Calculated properties

Formula; Symmetry; System; Functional; Remark; Highest Γ-point phonon frequency [cm⁻¹]
RbLaIn2Cl6; R3; +0.8% biaxial strain in the (10-10) plane; PBEsol; without LO-TO splitting; 240
Rh2Sn3Si; Fmm2; -; PET-OMat-S (machine-learned potential); without LO-TO splitting; 242
magnesium selenide (MgSe); P4_2/mnm; -; PBEsol; without LO-TO splitting; 310
Na4Li2PSb; Amm2; -; PBEsol; without LO-TO splitting; 543
B19 PtV; Pmma; +3% [001] uniaxial strain; HSE06; without LO-TO splitting; 234
TaVTi4Ga2; I4/mmm; -1% biaxial strain in the (001) plane; r2SCAN; without LO-TO splitting; 278
NbNi; P4/mmm; -; r2SCAN; without LO-TO splitting; 239
chalcopyrite SnCdSb2; -; (100) plane strained biaxially by +2.4%; PET-MAD-S 1.6+D3(BJ) (machine-learned potential); without LO-TO splitting; 182
cesium lithium aluminum fluoride (Cs2LiAlF6); P-3m1; using the Cs2LiRhF6 cell parameters; PBEsol; without LO-TO splitting; 636
AlGa3PAs3; Amm2; (001) plane strained biaxially by +1.5%; GFN1-xTB (tight binding); without LO-TO splitting; 316
iron ruthenium silicide (FeRuSi8); Cmmm; -; SevenNet-0 (machine-learned potential); without LO-TO splitting; 403
KNaO; Cmce; -; r2SCAN; without LO-TO splitting; 414
Ag8SF6; R-3; (10-10) plane strained biaxially by +0.5%; PBEsol; without LO-TO splitting; 368
calcium yttrium sulfide (Ca2YS3); P-3m1; -; LDA; without LO-TO splitting; 319
CuBa2O2F2; I4/mmm; -; WC; without LO-TO splitting; 544
Cd2MgPClI2; Pm; -; MACE-MPA-0 (machine-learned potential); without LO-TO splitting; 322